Computed values

* ordered TiGa0.25Al0.75 (space group Cmmm): rSCAN density of states within about 0.4 eV of the Fermi energy 0.751 states/eV per atom
* CuAuSn (space group I4/mmm): r²SCAN density of states within about 0.4 eV of the Fermi energy 0.275 states/eV per atom
* PtSTe (space group P3m1), Bi substituting for Te, 1 in 9: GGA-PBEsol density of states within about 0.4 eV of the Fermi energy 0.262 states/eV per atom
* rock-salt SnSb (space group Fm-3m), As substituting for Sn, 1 in 16: r²SCAN density of states within about 0.4 eV of the Fermi energy 0.427 states/eV per atom
* Co3Pd (space group Pmm2): r²SCAN density of states within about 0.4 eV of the Fermi energy 0.719 states/eV per atom, spin polarization near EF -66.30 %, maximum spin magnetic moment on a single atom 2.006 Bohr magnetons
* Si6C5Ge (space group Pmm2), In substitutional on Si (site 1 of 4), 1 out of 24: r²SCAN density of states within about 0.4 eV of the Fermi energy 0.052 states/eV per atom
* ordered Sn0.5Si1.5Ge3Pb (space group Cm): GGA-PBEsol density of states within about 0.4 eV of the Fermi energy 0.107 states/eV per atom, ΔH_mix relative to SnSiGe2 (Cm) and PbSiGe2 (Cm) 4.842 meV/atom
* TiCrP (space group P-62m): GGA-PBEsol density of states within about 0.4 eV of the Fermi energy 0.593 states/eV per atom